First-principles data

Calculations on a (001) film of YAl (about 11 Å thick, with Ga for the outermost Al) with MGGAC yield a vacuum work function of 3.4 eV.